[r2SCAN ΔSCF] InGaZnO4 in the amorphous phase, Zn atom (with a share of the trapped electrons; neighbours O at 1.97, 1.98 and 2.09 Å; nearest metal In at 2.58 Å; 1.84 Å from the defect) at an O vacancy (charge 0; the missing O was bonded to 2 In and 2 Zn; nearest metals In at 1.7 Å, Zn at 1.8 Å, In at 2.4 Å, Ga at 3.0 Å and Zn at 3.5 Å) (remark: not checked against measurements; a learned potential made the glass; includes a lasting rearrangement of the glass): Zn 2p core-level binding energy shift relative to the Zn average in the defect-free film = -0.39 eV
[r2SCAN ΔSCF] amorphous mixed oxide of indium, gallium and zinc in the atomic proportions 1:1:2, Zn atom (neighbours O at 1.88, 1.88 and 2.09 Å; H at 1.72 Å; nearest metal In at 2.90 Å; 1.72 Å from the defect) at an O vacancy holding two H (charge +2; as one H on metal and a hydroxyl; the missing O was bonded to 3 In and 1 Zn; nearest metals Zn at 1.9 Å, In at 2.0 Å, In at 2.3 Å, In at 2.9 Å and Zn at 3.7 Å) (remark: not checked against measurements; a learned potential made the glass; without the cell's charged background, about 0.2 eV higher per unit of positive charge): Zn 2p core-level binding energy shift relative to the Zn average in the defect-free film = 0.59 eV
[r2SCAN ΔSCF] amorphous mixed oxide of indium, gallium and zinc in the atomic proportions 5:1:6, Zn atom (with a share of the trapped electrons; neighbours O at 1.91, 2.12 and 2.13 Å; nearest metal Zn at 2.39 Å; 4.11 Å from the defect) at interstitial H (charge -1; as a hydroxyl; nearest metals Zn at 2.3 Å, Zn at 2.4 Å, Zn at 2.8 Å, Zn at 2.8 Å and In at 2.8 Å) (remark: not checked against measurements; a learned potential made the glass; it may ionize in a larger cell; metals trap two of the electrons, and in HSE06 such forms are almost never as stable as charge +1; includes a lasting rearrangement of the glass; without the cell's charged background, about 0.2 eV higher per unit of positive charge): Zn 2p core-level binding energy shift relative to the Zn average in the defect-free film = 0.35 eV
[HSE06 ΔSCF on r2SCAN geometries] amorphous mixed oxide of indium, gallium and zinc in the atomic proportions 1:2:1, Zn atom (neighbours O at 1.92, 1.94 and 2.01 Å; H at 1.67 Å; nearest metal Zn at 2.98 Å; 1.67 Å from the defect) at interstitial H (charge -1; as H on metal; nearest metals Zn at 1.7 Å, Ga at 1.9 Å, Zn at 2.6 Å, Ga at 2.9 Å and In at 3.0 Å) (remark: not checked against measurements; a learned potential made the glass; usually not the lowest form at this charge; includes a lasting rearrangement of the glass; without the cell's charged background, about 0.2 eV higher per unit of positive charge): Zn 2p core-level binding energy shift relative to the Zn average in the defect-free film = -0.36 eV
[HSE06 ΔSCF on r2SCAN geometries] non-crystalline In-Zn oxide of metal composition In:Zn = 1:5, Zn atom (neighbours O at 1.86, 1.93 and 1.96 Å; nearest metal Zn at 2.85 Å; 3.99 Å from the defect) at interstitial H (charge +1; as a hydroxyl; nearest metals Zn at 2.3 Å, Zn at 2.4 Å, Zn at 2.4 Å, Zn at 2.5 Å and Zn at 2.9 Å) (remark: not checked against measurements; a learned potential made the glass; includes a lasting rearrangement of the glass; without the cell's charged background, about 0.2 eV higher per unit of positive charge): Zn 2p core-level binding energy shift relative to the Zn average in the defect-free film = 0.58 eV
[HSE06 ΔSCF on r2SCAN geometries] amorphous mixed oxide of indium, gallium and zinc in the atomic proportions 1:1:4, Zn atom (neighbours O at 1.97, 2.04, 2.05, 2.13 and 2.36 Å; nearest metal Zn at 2.69 Å), defect-free, quenched sample 4 (remark: not checked against measurements; a learned potential made the glass): Zn 2p core-level binding energy shift relative to the Zn average in the defect-free film = 0.42 eV
[r2SCAN ΔSCF] amorphous In-Ga-Zn oxide (In:Ga:Zn = 2:1:2), Zn atom (neighbours O at 1.89, 1.91, 1.94 and 2.01 Å; nearest metal Ga at 2.86 Å; 3.48 Å from the defect) at an O vacancy (charge +2; the missing O was bonded to 1 In and 3 Zn; nearest metals Zn at 1.8 Å, Zn at 2.7 Å, In at 3.1 Å, Zn at 3.5 Å and Ga at 3.6 Å) (remark: not checked against measurements; a learned potential made the glass; includes a lasting rearrangement of the glass; without the cell's charged background, about 0.2 eV higher per unit of positive charge): Zn 2p core-level binding energy shift relative to the Zn average in the defect-free film = -0.94 eV
[HSE06 ΔSCF on r2SCAN geometries] non-crystalline Ga-Zn oxide of metal composition Ga:Zn = 1:1, nearest metal to an H on metal at interstitial H (charge -1) (remark: not checked against measurements; a learned potential made the glass; without the cell's charged background, about 0.2 eV higher per unit of positive charge; some sites include a lasting rearrangement of the glass; most sites probably have a lower form): average Zn 2p chemical shift at 6 zinc sites from the mean zinc binding energy in the defect-free film = -0.06 eV, minimum Zn 2p core-level binding-energy shift over 6 Zn sites (relative to the Zn mean in the defect-free film) = -0.58 eV, maximum ΔE_B(Zn 2p) over 6 Zn-occupied sites, referenced to the mean for Zn in the defect-free film = 0.38 eV
[LAK ΔSCF on r2SCAN geometries] amorphous In-Ga-Zn oxide (In:Ga:Zn = 1:4:1), Zn atom (neighbours O at 1.92, 1.96, 2.03 and 2.28 Å; nearest metal Ga at 2.90 Å), defect-free, quenched sample 1 (remark: not checked against measurements; a learned potential made the glass): Zn 2p core-level binding energy shift relative to the Zn average in the defect-free film = 0.45 eV
[PBEsol ΔSCF on HSE06 geometries] a-HfO2/a-In3GaZn2O8 stack, Zn atom (bonded to 3 O at 1.90 to 1.98 Å and 1 F at 1.99 Å; bonded to the added F; 1.4 Å into the amorphous In3GaZn2O8 from the interface) at an O vacancy with added F (charge +1; 0.6 Å into the amorphous In3GaZn2O8 from the interface) in a stack (remark: atoms' shifts narrowly missed their lab check; one small model of the interface; includes a wider rearrangement of the stack): Zn 2p core-electron binding energy shift (ΔCEBE), zeroed at the interior average of the amorphous In3GaZn2O8 film without the defect = 0.43 eV, Zn 2p core-level shift in the initial-state approximation, relative to the average for atoms inside the amorphous In3GaZn2O8 in the absence of the defect = 0.38 eV, Zn 2p binding energy shift arising from final-state effects, relative to the average line inside the amorphous In3GaZn2O8 in the absence of the defect = 0.05 eV
[HSE06 ΔSCF on r2SCAN geometries] non-crystalline In-Zn oxide of metal composition In:Zn = 1:3, Zn atom (neighbours O at 1.93, 1.96, 2.16 and 2.30 Å; H at 1.63 Å; nearest metal Zn at 2.55 Å; 1.63 Å from the defect) at interstitial H (charge -1; as H on metal; nearest metals Zn at 1.6 Å, Zn at 1.8 Å, Zn at 1.8 Å, Zn at 2.5 Å and Zn at 3.3 Å) (remark: not checked against measurements; a learned potential made the glass; usually not the lowest form at this charge; without the cell's charged background, about 0.2 eV higher per unit of positive charge): Zn 2p core-level binding energy shift relative to the Zn average in the defect-free film = 0.01 eV
[r2SCAN ΔSCF on HSE06 geometries] a-Al2O3/a-In3GaZn2O8 stack, Zn atom (bonded to 3 O at 1.88 to 2.21 Å and 1 N at 1.98 Å; bonded to the added N; 0.2 Å into the amorphous In3GaZn2O8 from the interface) at an O vacancy with added NH (charge 0; 1.1 Å into the amorphous In3GaZn2O8 from the interface) in a stack (remark: atoms' shifts narrowly missed their lab check; one small model of the interface): defect-induced shift in the Zn 2p binding energy of the same atom = -0.32 eV
[r2SCAN ΔSCF] amorphous mixed oxide of indium, gallium and zinc in the atomic proportions 1:3:6, Zn atom (neighbours O at 1.92, 1.95 and 2.02 Å; H at 1.65 Å; nearest metal Zn at 2.99 Å; 1.65 Å from the defect) at an O vacancy holding one H (charge -1; as H on metal; the missing O was bonded to 1 In, 2 Ga and 1 Zn; nearest metals Ga at 1.7 Å, Ga at 1.7 Å, Zn at 1.9 Å, In at 2.6 Å and Ga at 3.2 Å) (remark: not checked against measurements; a learned potential made the glass; metals trap two of the electrons, and in HSE06 such forms are almost never as stable as charge +1; without the cell's charged background, about 0.2 eV higher per unit of positive charge): Zn 2p core-level binding energy shift relative to the Zn average in the defect-free film = -0.01 eV
[HSE06 ΔSCF on r2SCAN geometries] amorphous mixed oxide of indium, gallium and zinc in the atomic proportions 2:1:1, Zn atom (neighbours O at 1.90, 1.91, 1.92 and 2.11 Å; nearest metal Zn at 2.89 Å), defect-free, quenched sample 7 (remark: not checked against measurements; a learned potential made the glass): Zn 2p core-level binding energy shift relative to the Zn average in the defect-free film = -0.20 eV
[r2SCAN ΔSCF on HSE06 geometries] a-Al2O3/a-InGa3Zn2O8 stack, Zn atom (bonded to 4 O at 1.90 to 2.08 Å; 3.9 Å into the amorphous InGa3Zn2O8 from the interface) in a stack (remark: atoms' shifts narrowly missed their lab check; one small model of the interface): Zn 2p BE shift (reference: mean peak position inside the amorphous InGa3Zn2O8 film) = 0.44 eV
[HSE06 ΔSCF on r2SCAN geometries] amorphous mixed oxide of indium, gallium and zinc in the atomic proportions 2:2:1, Zn atom (neighbours O at 1.89, 1.95, 1.98 and 2.22 Å; nearest metal In at 3.14 Å), defect-free, quenched sample 2 (remark: not checked against measurements; a learned potential made the glass): Zn 2p core-level binding energy shift relative to the Zn average in the defect-free film = -0.18 eV
[r2SCAN ΔSCF] non-crystalline Ga-Zn oxide of metal composition Ga:Zn = 2:1, Zn atom (neighbours O at 1.93, 1.93, 1.95 and 2.15 Å; nearest metal Zn at 3.02 Å), defect-free, quenched sample 2 (remark: not checked against measurements; a learned potential made the glass): Zn 2p core-level binding energy shift relative to the Zn average in the defect-free film = -0.14 eV
[HSE06 ΔSCF on r2SCAN geometries] non-crystalline Ga-Zn oxide of metal composition Ga:Zn = 1:5, Zn atom (with a share of the trapped electrons; neighbours O at 2.05, 2.07 and 2.21 Å; nearest metal Zn at 2.50 Å; 2.33 Å from the defect) at interstitial H (charge -1; as a hydroxyl; nearest metals Zn at 2.3 Å, Zn at 2.4 Å, Ga at 2.5 Å, Zn at 2.5 Å and Zn at 2.6 Å) (remark: not checked against measurements; a learned potential made the glass; it may ionize in a larger cell; metals trap two of the electrons, and in HSE06 such forms are almost never as stable as charge +1; includes a lasting rearrangement of the glass; without the cell's charged background, about 0.2 eV higher per unit of positive charge): Zn 2p core-level binding energy shift relative to the Zn average in the defect-free film = -0.19 eV
[r2SCAN ΔSCF] amorphous mixed oxide of indium, gallium and zinc in the atomic proportions 3:1:1, Zn atom (neighbours O at 1.96, 2.01 and 2.04 Å; H at 1.69 Å; nearest metal In at 3.10 Å; 1.69 Å from the defect) at an O vacancy holding two H (charge 0; as two H on metals; the missing O was bonded to 2 In and 2 Zn; nearest metals Zn at 1.9 Å, In at 2.2 Å, Zn at 2.5 Å, In at 2.5 Å and Zn at 3.0 Å) (remark: not checked against measurements; a learned potential made the glass): Zn 2p core-level binding energy shift relative to the Zn average in the defect-free film = -0.01 eV
[LAK ΔSCF on r2SCAN geometries] amorphous mixed oxide of indium, gallium and zinc in the atomic proportions 3:1:2, nearest metal to an H on metal at an O vacancy holding one H (charge -1; with two electrons trapped on metals) (remark: not checked against measurements; a learned potential made the glass; without the cell's charged background, about 0.2 eV higher per unit of positive charge; some sites may ionize in a larger cell; most sites are probably less stable than at charge +1): average Zn 2p chemical shift at 4 zinc sites from the mean zinc binding energy in the defect-free film = 0.26 eV, minimum Zn 2p core-level binding-energy shift over 4 Zn sites (relative to the Zn mean in the defect-free film) = 0.12 eV, maximum ΔE_B(Zn 2p) over 4 Zn-occupied sites, referenced to the mean for Zn in the defect-free film = 0.49 eV
[HSE06 ΔSCF on r2SCAN geometries] ZnO, Li_i defect, charge +1, atom: Zn with 4 O at 1.90 to 2.05 Å and 1 Li at 2.40 Å, 2.4 Å from the defect (remark: such values missed their lab check, which had only other elements): Zn 2p core-electron binding energy shift (ΔCEBE) relative to the pristine lattice = 0.74 eV